At the HSE06 hybrid DFT level, a complex of Fe incorporated on the Ga sublattice and the Be interstitial (Fe_{Ga}–Be_{i}) in GaN (charge +1, spin 2, about Cs symmetry, nucleus: Ga with 4 N at 1.92 to 1.96 Å, 2.98 Å from the atom with the most spin, mean of 2 alike) (remark: the isotropic part lacks core polarization) shows a principal ⁶⁹Ga hyperfine value (smallest in size) of 7.79 MHz, a principal ⁶⁹Ga hyperfine value (middle in size) of 8.80 MHz and a principal ⁶⁹Ga hyperfine value (largest in size) of 10.8 MHz.

At the HSE06 hybrid DFT level, Ti on Ga's site next to interstitial O in beta-Ga2O3 [C2/m] (charge 0, spin 1/2, on the Ga site with 6 O at a mean 2.00 Å, about C1 symmetry, nucleus: Ga with 6 O at 1.88 to 2.14 Å, 3.35 Å from the atom with the most spin) (remark: this charge is never the stable one; the isotropic part lacks core polarization) shows a principal ⁶⁹Ga hyperfine value (smallest in size) of -27.7 MHz, a principal ⁶⁹Ga hyperfine value (middle in size) of -31.5 MHz and a principal ⁶⁹Ga hyperfine value (largest in size) of -31.8 MHz.